Relaxed structures from a DFT study of Ti(N(CH3)2) adsorbed on Al-terminated Al3Ti(110) precovered with 8.6 C per nm²

They can include metastable forms and reference structures, such as a clean host or a free molecule. Learned potentials proposed many of the starting structures, and made any amorphous part.

A slab (Al66C14H6NTi19), relaxed in rev-vdW-DF2 with the first 48 atoms held:
106
Lattice="10.842 0 0 -2.7105 12.9145 0 0 0 25" pbc="T T F"
Al 1.355 2.152 6
Al 4.066 2.152 6
Al 6.776 2.152 6
Al 9.487 2.152 6
Al -1.355 6.457 6
Al 1.355 6.457 6
Al 4.066 6.457 6
Al 6.776 6.457 6
Al -1.355 10.762 6
Al 1.355 10.762 6
Al 4.066 10.762 6
Al 6.776 10.762 6
Al 0 0 7.355
Ti 2.711 0 7.355
Al 5.421 0 7.355
Ti 8.132 0 7.355
Ti 0 4.305 7.355
Al 2.71 4.305 7.355
Ti 5.421 4.305 7.355
Al 8.132 4.305 7.355
Al 0 8.61 7.355
Ti 2.711 8.61 7.355
Al 5.421 8.61 7.355
Ti 8.131 8.61 7.355
Al 1.355 2.152 8.71
Al 4.066 2.152 8.71
Al 6.776 2.152 8.71
Al 9.487 2.152 8.71
Al -1.355 6.457 8.71
Al 1.355 6.457 8.71
Al 4.066 6.457 8.71
Al 6.776 6.457 8.71
Al -1.355 10.762 8.71
Al 1.355 10.762 8.71
Al 4.066 10.762 8.71
Al 6.776 10.762 8.71
Ti 0 0 10.066
Al 2.711 0 10.066
Ti 5.421 0 10.066
Al 8.132 0 10.066
Al 0 4.305 10.066
Ti 2.71 4.305 10.066
Al 5.421 4.305 10.066
Ti 8.132 4.305 10.066
Ti 0 8.61 10.066
Al 2.711 8.61 10.066
Ti 5.421 8.61 10.066
Al 8.131 8.61 10.066
Al 4.027 10.71 11.308
Al -1.359 10.775 11.312
Al 1.313 10.804 11.333
Al 6.787 10.785 11.313
Al 1.37 2.114 11.41
Al 4.053 2.127 11.352
Al 1.347 6.482 11.444
Al 4.017 6.511 11.447
Al 6.711 6.413 11.48
Al 9.464 2.118 11.587
C 9.466 4.333 11.593
Al -1.356 6.529 11.568
Al 6.725 1.933 11.698
Al -2.679 12.839 12.574
Al 5.157 8.697 12.694
Al 2.793 4.116 12.797
Ti 5.426 4.312 12.8
Ti 2.473 8.908 12.842
Ti 5.344 12.479 12.784
Ti 0.143 12.806 12.792
Ti 0.193 4.268 12.914
Al -0.145 8.812 12.859
Ti 7.949 9.033 12.905
Al 8.348 4.169 13.403
C -1.572 7.542 13.378
C 4.194 10.37 13.431
C 1.003 10.98 13.45
C 7.096 11.254 13.446
C 6.871 5.49 13.467
C 6.552 0.614 13.616
Al 2.832 11.781 13.628
Al 4.92 1.725 13.845
Al 2.429 6.473 13.913
Al 5.28 6.547 14.229
Al -1.119 10.929 14.226
C -1.459 12.902 14.179
Al 8.132 1.647 14.308
Al 1.629 1.972 14.33
C 3.869 5.177 14.307
C 6.358 8.292 14.339
Al -0.235 6.567 14.417
C 1.245 7.995 14.362
Al 7.822 6.887 14.46
C -0.871 4.697 14.599
Al 5.841 10.205 14.66
Ti 7.45 12.537 14.989
Al 10.167 2.89 15.298
Al 3.739 3.471 15.317
Al 1.064 9.801 15.252
N 6.305 11.153 16.293
H 4.555 12.365 16.34
H 7.941 9.851 16.697
C 5.198 11.8 17.031
C 7.126 10.359 17.233
H 4.571 11.048 17.547
H 6.515 9.592 17.745
H 5.584 12.497 17.795
H 7.571 11.008 18.009

A slab (Al66C14H6NTi19), relaxed in rev-vdW-DF2 with the first 48 atoms held:
106
Lattice="10.842 0 0 -2.7105 12.9145 0 0 0 25" pbc="T T F"
Al 1.355 2.152 6
Al 4.066 2.152 6
Al 6.776 2.152 6
Al 9.487 2.152 6
Al -1.355 6.457 6
Al 1.355 6.457 6
Al 4.066 6.457 6
Al 6.776 6.457 6
Al -1.355 10.762 6
Al 1.355 10.762 6
Al 4.066 10.762 6
Al 6.776 10.762 6
Al 0 0 7.355
Ti 2.711 0 7.355
Al 5.421 0 7.355
Ti 8.132 0 7.355
Ti 0 4.305 7.355
Al 2.71 4.305 7.355
Ti 5.421 4.305 7.355
Al 8.132 4.305 7.355
Al 0 8.61 7.355
Ti 2.711 8.61 7.355
Al 5.421 8.61 7.355
Ti 8.131 8.61 7.355
Al 1.355 2.152 8.71
Al 4.066 2.152 8.71
Al 6.776 2.152 8.71
Al 9.487 2.152 8.71
Al -1.355 6.457 8.71
Al 1.355 6.457 8.71
Al 4.066 6.457 8.71
Al 6.776 6.457 8.71
Al -1.355 10.762 8.71
Al 1.355 10.762 8.71
Al 4.066 10.762 8.71
Al 6.776 10.762 8.71
Ti 0 0 10.066
Al 2.711 0 10.066
Ti 5.421 0 10.066
Al 8.132 0 10.066
Al 0 4.305 10.066
Ti 2.71 4.305 10.066
Al 5.421 4.305 10.066
Ti 8.132 4.305 10.066
Ti 0 8.61 10.066
Al 2.711 8.61 10.066
Ti 5.421 8.61 10.066
Al 8.131 8.61 10.066
Al 6.894 6.428 11.232
Al 4.163 6.482 11.226
Al 6.641 2.129 11.311
Al -1.206 6.511 11.283
Al 1.306 10.759 11.342
Al 1.301 2.14 11.354
Al 1.469 6.59 11.393
Al -1.342 10.711 11.384
Al 4.088 10.71 11.414
Al 9.386 2.266 11.581
C 9.528 4.426 11.556
Al 6.746 10.683 11.616
Al 4.008 2.172 11.71
Al 2.642 12.611 12.732
Ti 5.709 4.537 12.81
Al 5.722 8.112 12.777
Ti -0.116 12.888 12.847
Ti 7.977 0.138 12.861
Ti 0.307 4.621 12.856
Al 2.949 4.692 12.89
Ti 8.346 8.32 12.852
Ti 3.024 8.625 12.912
Al 0.177 8.714 13.001
Al 10.724 0.519 13.177
Al 8.34 4.708 13.153
C 7.063 6.399 13.28
C 1.623 6.255 13.416
C 3.449 10.614 13.383
C 6.84 9.697 13.525
C 9.1 1.709 13.625
C 3.489 1.566 13.866
Al 7.115 2.377 13.898
Al 8.388 10.935 13.89
Al 1.65 2.391 14.023
Al 1.452 10.78 14.222
C 6.374 0.534 14.291
C -1.139 7.894 14.258
C 4.356 5.001 14.399
C 4.422 7.939 14.38
C 9.736 4.936 14.615
Al 5.146 9.788 14.599
Al 4.47 3.101 14.744
Al 10.064 2.972 14.845
Al 0.213 6.497 14.844
Al 3.034 6.529 14.835
Al 5.748 6.434 14.921
Al 8.372 6.543 15.008
Ti 4.592 0.533 15.211
Al 3.777 11.663 15.227
N 4.625 2.244 16.495
H 6.73 2.469 16.696
H 2.507 2.119 16.761
C 3.412 2.393 17.329
C 5.816 2.567 17.302
H 3.287 3.436 17.675
H 5.766 3.603 17.686
H 3.472 1.743 18.22
H 5.902 1.885 18.166

A slab (Al66C14H6NTi19), relaxed in rev-vdW-DF2 with the first 48 atoms held:
106
Lattice="10.842 0 0 -2.7105 12.9145 0 0 0 25" pbc="T T F"
Al 1.355 2.152 6
Al 4.066 2.152 6
Al 6.776 2.152 6
Al 9.487 2.152 6
Al -1.355 6.457 6
Al 1.355 6.457 6
Al 4.066 6.457 6
Al 6.776 6.457 6
Al -1.355 10.762 6
Al 1.355 10.762 6
Al 4.066 10.762 6
Al 6.776 10.762 6
Al 0 0 7.355
Ti 2.711 0 7.355
Al 5.421 0 7.355
Ti 8.132 0 7.355
Ti 0 4.305 7.355
Al 2.71 4.305 7.355
Ti 5.421 4.305 7.355
Al 8.132 4.305 7.355
Al 0 8.61 7.355
Ti 2.711 8.61 7.355
Al 5.421 8.61 7.355
Ti 8.131 8.61 7.355
Al 1.355 2.152 8.71
Al 4.066 2.152 8.71
Al 6.776 2.152 8.71
Al 9.487 2.152 8.71
Al -1.355 6.457 8.71
Al 1.355 6.457 8.71
Al 4.066 6.457 8.71
Al 6.776 6.457 8.71
Al -1.355 10.762 8.71
Al 1.355 10.762 8.71
Al 4.066 10.762 8.71
Al 6.776 10.762 8.71
Ti 0 0 10.066
Al 2.711 0 10.066
Ti 5.421 0 10.066
Al 8.132 0 10.066
Al 0 4.305 10.066
Ti 2.71 4.305 10.066
Al 5.421 4.305 10.066
Ti 8.132 4.305 10.066
Ti 0 8.61 10.066
Al 2.711 8.61 10.066
Ti 5.421 8.61 10.066
Al 8.131 8.61 10.066
Al 3.983 10.71 11.324
Al -1.364 10.764 11.321
Al 6.744 10.799 11.335
Al 1.365 2.101 11.41
Al 4.053 2.107 11.371
Al 1.351 6.472 11.445
Al 4.014 6.508 11.443
Al 1.316 10.802 11.351
Al 6.756 2.102 11.46
Al 6.718 6.408 11.471
Al 9.465 2.098 11.621
C 9.464 4.326 11.592
Al -1.35 6.539 11.571
Al 8.139 12.799 12.572
Al 5.182 8.679 12.68
Al 2.782 4.123 12.772
Ti 5.433 4.279 12.812
Ti 2.495 8.864 12.826
Ti 0.136 12.799 12.785
Ti 0.186 4.254 12.925
Al -0.123 8.831 12.89
Ti 7.96 9.035 12.905
Ti 5.195 12.457 12.853
Al 8.34 4.179 13.386
C 6.866 5.495 13.444
C -1.565 7.556 13.382
C 4.176 10.305 13.413
C 0.989 10.998 13.43
C 6.993 11.302 13.436
Al 5.039 1.647 13.797
Al 2.424 6.447 13.929
C 6.525 0.366 14.076
Al 2.823 11.572 14.111
Al 5.273 6.537 14.217
C -1.482 12.885 14.174
Al 7.978 1.683 14.329
Al 1.589 1.96 14.322
C 3.876 5.142 14.295
C 6.363 8.279 14.34
Al -1.048 10.929 14.28
Al -0.236 6.559 14.411
Al 7.823 6.88 14.447
C 1.245 7.984 14.37
C -0.896 4.694 14.593
Al 5.827 10.18 14.672
Ti 7.434 12.512 14.989
Al 10.091 2.853 15.251
Al 3.756 3.403 15.252
Al 1.172 9.784 15.305
N 6.363 11.1 16.308
H 4.698 12.417 16.494
H 7.96 9.721 16.601
C 5.336 11.783 17.127
C 7.199 10.253 17.189
H 4.686 11.05 17.641
H 6.582 9.505 17.721
H 7.714 10.869 17.946
H 5.81 12.413 17.901

A slab (Al66C14H6NTi19), relaxed in rev-vdW-DF2 with the first 48 atoms held:
106
Lattice="10.842 0 0 -2.7105 12.9145 0 0 0 25" pbc="T T F"
Al 1.355 2.152 6
Al 4.066 2.152 6
Al 6.776 2.152 6
Al 9.487 2.152 6
Al -1.355 6.457 6
Al 1.355 6.457 6
Al 4.066 6.457 6
Al 6.776 6.457 6
Al -1.355 10.762 6
Al 1.355 10.762 6
Al 4.066 10.762 6
Al 6.776 10.762 6
Al 0 0 7.355
Ti 2.711 0 7.355
Al 5.421 0 7.355
Ti 8.132 0 7.355
Ti 0 4.305 7.355
Al 2.71 4.305 7.355
Ti 5.421 4.305 7.355
Al 8.132 4.305 7.355
Al 0 8.61 7.355
Ti 2.711 8.61 7.355
Al 5.421 8.61 7.355
Ti 8.131 8.61 7.355
Al 1.355 2.152 8.71
Al 4.066 2.152 8.71
Al 6.776 2.152 8.71
Al 9.487 2.152 8.71
Al -1.355 6.457 8.71
Al 1.355 6.457 8.71
Al 4.066 6.457 8.71
Al 6.776 6.457 8.71
Al -1.355 10.762 8.71
Al 1.355 10.762 8.71
Al 4.066 10.762 8.71
Al 6.776 10.762 8.71
Ti 0 0 10.066
Al 2.711 0 10.066
Ti 5.421 0 10.066
Al 8.132 0 10.066
Al 0 4.305 10.066
Ti 2.71 4.305 10.066
Al 5.421 4.305 10.066
Ti 8.132 4.305 10.066
Ti 0 8.61 10.066
Al 2.711 8.61 10.066
Ti 5.421 8.61 10.066
Al 8.131 8.61 10.066
Al 6.663 2.126 11.343
Al 4.139 6.448 11.25
Al 1.334 2.158 11.369
Al 9.387 2.205 11.421
Al 6.835 6.458 11.44
Al 1.405 6.571 11.359
Al -1.328 10.734 11.388
Al 1.362 10.725 11.406
Al 4.109 10.689 11.398
C 9.532 4.444 11.546
Al 6.741 10.746 11.483
Al 4.014 2.118 11.639
Al -1.278 6.575 11.551
Al 5.519 8.491 12.67
Ti 8.209 8.613 12.707
Al 2.645 12.612 12.679
Ti 2.596 0.029 12.848
Ti 5.635 4.31 12.795
Ti 0.323 4.533 12.84
Ti 2.818 8.545 12.808
Ti 8.109 0.105 12.854
Al 2.95 4.577 12.921
Al 0.056 8.804 12.916
C 2.932 10.52 13.069
Al -0.122 0.782 13.216
Al 8.472 4.076 13.223
C 7.085 5.543 13.294
C 1.666 6.137 13.336
C 8.97 1.944 13.572
C -1.221 7.541 13.699
C 6.805 9.773 13.658
Al 8.239 11.211 13.723
C 3.505 1.515 13.942
Al 6.88 2.132 14.036
Al 1.706 2.401 14.099
Al 1.165 10.841 14.225
C 6.485 0.232 14.252
C 4.429 7.887 14.255
C 4.296 4.912 14.469
C -1.004 4.786 14.616
Al 8.374 6.287 14.645
Al 5.735 6.325 14.669
Al 0.198 6.438 14.695
Al 3.04 6.494 14.754
Al 3.645 11.279 14.915
Al 4.333 3.065 14.988
Al 5.365 9.502 15.014
Al 10.148 2.883 15.051
Ti 4.719 0.485 15.212
N 4.513 2.081 16.656
H 2.457 1.53 16.83
H 6.537 2.659 16.934
C 3.292 1.871 17.464
C 5.631 2.473 17.533
H 2.97 2.805 17.961
H 5.392 3.397 18.09
H 3.47 1.114 18.249
H 5.855 1.681 18.268

A slab (Al66C12Ti18), relaxed in rev-vdW-DF2 with the first 48 atoms held:
96
Lattice="10.842 0 0 -2.7105 12.9145 0 0 0 25" pbc="T T F"
Al 1.355 2.152 6
Al 4.066 2.152 6
Al 6.776 2.152 6
Al 9.487 2.152 6
Al -1.355 6.457 6
Al 1.355 6.457 6
Al 4.066 6.457 6
Al 6.776 6.457 6
Al -1.355 10.762 6
Al 1.355 10.762 6
Al 4.066 10.762 6
Al 6.776 10.762 6
Al 0 0 7.355
Ti 2.711 0 7.355
Al 5.421 0 7.355
Ti 8.132 0 7.355
Ti 0 4.305 7.355
Al 2.71 4.305 7.355
Ti 5.421 4.305 7.355
Al 8.132 4.305 7.355
Al 0 8.61 7.355
Ti 2.711 8.61 7.355
Al 5.421 8.61 7.355
Ti 8.131 8.61 7.355
Al 1.355 2.152 8.71
Al 4.066 2.152 8.71
Al 6.776 2.152 8.71
Al 9.487 2.152 8.71
Al -1.355 6.457 8.71
Al 1.355 6.457 8.71
Al 4.066 6.457 8.71
Al 6.776 6.457 8.71
Al -1.355 10.762 8.71
Al 1.355 10.762 8.71
Al 4.066 10.762 8.71
Al 6.776 10.762 8.71
Ti 0 0 10.066
Al 2.711 0 10.066
Ti 5.421 0 10.066
Al 8.132 0 10.066
Al 0 4.305 10.066
Ti 2.71 4.305 10.066
Al 5.421 4.305 10.066
Ti 8.132 4.305 10.066
Ti 0 8.61 10.066
Al 2.711 8.61 10.066
Ti 5.421 8.61 10.066
Al 8.131 8.61 10.066
Al 6.901 6.461 11.22
Al 6.617 2.138 11.326
Al -1.154 6.493 11.288
Al 4.169 6.474 11.27
Al -1.36 10.662 11.336
Al 1.265 2.134 11.354
Al 1.348 10.821 11.372
Al 4.073 10.79 11.417
Al 3.966 2.174 11.478
C 9.538 4.385 11.548
Al 1.511 6.585 11.532
Al 9.356 2.231 11.564
Al 6.736 10.683 11.65
Ti 0.369 4.433 12.77
Ti 5.777 4.561 12.756
Al 5.744 8.139 12.82
Ti -0.269 12.757 12.816
Al 5.077 0.093 12.901
Ti 7.805 0.121 12.88
Al 2.984 4.423 12.867
Ti 8.354 8.297 12.858
Ti 3.069 8.727 12.925
Al 0.162 8.887 13.036
Al 10.68 0.431 13.078
Al 8.409 4.822 13.138
C 7.099 6.418 13.268
C 3.62 10.763 13.424
C 3.472 1.447 13.468
C 1.728 6.029 13.543
C 9.201 1.635 13.613
C 6.854 9.724 13.57
Al 7.434 2.491 13.885
Al 8.463 10.877 13.903
Al 1.694 2.239 14.047
Al 1.559 10.797 14.175
C 6.326 0.912 14.298
Al 4.862 2.539 14.3
C -1.116 7.924 14.272
C 4.519 4.687 14.365
C 4.484 7.926 14.433
Al 3.329 6.348 14.557
Al 0.123 6.43 14.557
Al 5.091 9.88 14.628
C 9.712 4.902 14.658
Al 10.128 2.95 14.848
Al 5.871 6.356 14.944
Al 8.417 6.555 15.082
Al 3.63 12.009 15.197
